Computed values

crystal; symmetry; case; theory; remark; result; experiment
monoclinic ordered MgTe0.375Se0.625; Cm, monoclinic; -; rVV10; -; lowest optical phonon at the zone centre (negative if imaginary) 36.41 cm⁻¹; -
monoclinic Sc2CoGaGe; C2/m, monoclinic; uniaxial strain ∥ [100]: -3%; DFT (r2SCAN); -; "longest distance from Co to its first shell of neighbours 2.524 Å; mean transverse strain 0.892 %"; -
tetragonal Bi2RuScO6; P4/mmm, tetragonal; -; DFT (r2SCAN); -; "density of states within about 0.2 eV of the Fermi level 0.276 states/eV per atom; spin polarisation near the Fermi level -68.72 %; largest spin moment on one atom 1.068 μB"; -
tetragonal SrCrS2; P4/nmm, tetragonal; -; DFT (r2SCAN); -; formation energy -1.57 eV/atom; -
tetragonal CuTlTe2; P-4m2, tetragonal; -; MACE-MPA-0 (machine-learned potential); -; "elastic constant C44 11.33 GPa; Poisson's ratio (Hill average) 0.371; longitudinal speed of sound in a polycrystal 2.763 km/s; transverse speed of sound in a polycrystal 1.252 km/s; elastic Debye temperature 131.7 K"; -
MoW3Te8; Imm2; -1% biaxial strain in the (010) plane; LAK; -; calculated smallest direct gap 1.096 eV; -
orthorhombic cadmium germanium phosphide (CdGeP2); Amm2, orthorhombic; -; PET-OMAD-S (machine-learned potential); -; formation energy 0.02 eV/atom; CdGeP2 (I-42d): formation enthalpy -97.2 kJ/mol, or -0.252 eV/atom
rhombohedral Al6BSb7; R3m, rhombohedral; -; PET-OMat-S (machine-learned potential); -; "shear modulus (Hill average) 28.73 GPa; Young's modulus (Hill average) 72.75 GPa; elastic constant C11 91.85 GPa; elastic constant C12 32.70 GPa; elastic constant C13 27.71 GPa; elastic constant C33 107.1 GPa"; -
triclinic C8H14O6Se2; P-1, triclinic; -; r2SCAN+D3(BJ); -; volume 9.1 Å³/atom; -
HgGeBi2; I-42d; +1.6% uniaxial strain along [110], other dimensions held; DFT (r2SCAN); -; calculated band gap 0.00 eV; -
hexagonal Gd3Ag3Si2Ge; P-62m, hexagonal; -; DFT (PBEsol); -; formation energy -0.67 eV/atom; -
monoclinic MgSn5Se6; C2/m, monoclinic; +3.6% shear deformation between [100] and [010]; hybrid DFT (HSE06); -; calculated band gap 0.39 eV; -
monoclinic Au2AgCo2Zn2; C2/m, monoclinic; -; DFT (r2SCAN); -; "longitudinal speed of sound in a polycrystal 3.910 km/s; transverse speed of sound in a polycrystal 1.785 km/s; elastic Debye temperature 245.3 K"; -
cubic RhBiSe; P213, cubic; under 3 GPa; DFT (r2SCAN); -; calculated smallest direct gap 0.823 eV; -
trigonal ordered ZnS0.625Se0.25Te0.125; P3m1, trigonal; ε_biax = +1.5% in the (0001) plane; PBE0; -; "calculated smallest direct gap 1.922 eV; median energy of the optical transitions 7.383 eV"; -
monoclinic Ag2Cu3PdSn2; Pm, monoclinic; -; r2SCAN-L; -; density of states within about 0.2 eV of the Fermi level 0.319 states/eV per atom; -
trigonal SnPb2STe2; P-3m1, trigonal; -; mBEEF; -; hole mass (harmonic mean over directions) 0.099 m_e; -
trigonal cesium hexafluoromanganate(IV) (Cs2MnF6); P-3m1, trigonal; -; DFT-LDA; -; volume 16.1 Å³/atom; -
antiperovskite tetracobalt nitride; -; uniaxial strain ∥ [001]: +2%; DFT (PBEsol); -; "density 8.306 g/cm³; mean distance to the nearest neighbour 1.986 Å; shortest distance from N to its first shell of neighbours 1.826 Å; longest distance from N to its first shell of neighbours 1.871 Å; mean transverse strain -0.464 %"; -
orthorhombic Ta4WCr3N4; Amm2, orthorhombic; -; optB86b-vdW; doubtful: it includes the strain energy of another functional's geometry; formation energy -0.89 eV/atom; -
Mn2Fe5Pt3; P2/m; -; optPBE-vdW; -; net magnetic moment 2.15 μB/atom; -
monoclinic C6H12N2Te4Sn; C2/c, monoclinic; -; optB88-vdW; -; hole mass (harmonic mean over directions) 0.864 m_e; -
indium nitride (InN); -; ε_biax = +2.25% in the (0001) plane; DFT (PBEsol); -; lowest optical phonon at the zone centre (negative if imaginary) 88.21 cm⁻¹; -
monoclinic Rb2LaBiS4; P2/m, monoclinic; -; hybrid DFT (HSE06); -; "shortest distance from Bi to its first shell of neighbours 2.853 Å; longest distance from Bi to its first shell of neighbours 2.869 Å"; -
3R-NbS2; R3m; at 2 GPa; r2SCAN+D3(BJ); -; "lattice constant a 3.309 Å; lattice constant c 17.64 Å; density 4.676 g/cm³; mean distance to the nearest neighbour 2.460 Å; shortest distance from Nb to its first shell of neighbours 2.458 Å; longest distance from Nb to its first shell of neighbours 2.465 Å"; NbS2 (rhombohedral, R3m) at ambient pressure: a = 3.33, c = 17.91 Å, density 4.4 g/cm³ (298 K)
trigonal Cs2LiCoF6; P-3m1, trigonal; -; DFT (PBEsol); -; formation energy -2.47 eV/atom; -
monoclinic ordered InGaSe1.5Te1.5; P2/m, monoclinic; -; optB88-vdW; doubtful: it includes the strain energy of another functional's geometry; formation energy -0.31 eV/atom; -
monoclinic C2N4O4S3; C2/c, monoclinic; -; r2SCAN+D3(BJ); -; calculated smallest direct gap 1.942 eV; -
InGa3Al2As2Sb4; P1; P1 order with 43% unlike pairs; DFT (PBEsol); -; formation energy -0.16 eV/atom; -
orthorhombic ordered Cs0.5Rb1.5PbSb2; Amm2, orthorhombic; same cell size and shape as CsRb3Pt2Sb4; DFT (r2SCAN); -; "mean distance to the nearest neighbour 3.149 Å; mean distance from the Pb site to its 4 nearest neighbours 3.154 Å"; -
triclinic V2AgO6; P-1, triclinic; -; DFT (PBEsol); -; volume 13.3 Å³/atom; -
Ta2Co12AlGa; I4/mmm; -; DFT (r2SCAN); doubtful: it includes the strain energy of another functional's geometry; formation energy -0.09 eV/atom; -